At the r²SCAN+U and HSE06 level, CaCoP2O7 [P-1] shows a strongest infrared line of 1131 cm-1, a strongest infrared line's intensity of 1181 km/mol, a total infrared intensity of 7518 km/mol and a highest polar longitudinal frequency of 1242 cm-1.
According to r²SCAN + spin-orbit coupling, holes in TeS [P1] (remark: The undoped crystal's own electrons and holes change the coefficient by 10 μV/K or more up to 10¹⁸ per cm³ at 900 K, and the second set's often at heavier doping and lower temperature too. Those values hang on the gap, and on giving electrons and holes the same relaxation time. r2SCAN usually makes a gap too narrow. HSE06 gives these bands a gap of 1.33 eV) has a Seebeck coefficient at 300 K (doping 1e+18 per cm³) of 498 μV/K, a Seebeck coefficient at 300 K (doping 1e+19 per cm³) of 309 μV/K, a Seebeck coefficient at 300 K (doping 1e+20 per cm³) of 164 μV/K and a Seebeck coefficient at 300 K (doping 1e+21 per cm³) of 53 μV/K.
At the r²SCAN+U level, CaFe2(P2O7)2 [P-1] shows a rms displacement along one axis at 0 K (Ca) of 0.058 Å, a rms displacement along one axis at 0 K (Fe) of 0.040 Å, a rms displacement along one axis at 0 K (P) of 0.040 Å and a rms displacement along one axis at 0 K (O) of 0.059 Å.
According to r²SCAN + spin-orbit coupling, electron carriers in Y2O4 [C2/m] has a Seebeck coefficient at 300 K (doping 1e+18 per cm³) of -615 μV/K, a Seebeck coefficient at 300 K (doping 1e+19 per cm³) of -418 μV/K, a Seebeck coefficient at 300 K (doping 1e+20 per cm³) of -237 μV/K and a Seebeck coefficient at 300 K (doping 1e+21 per cm³) of -119 μV/K.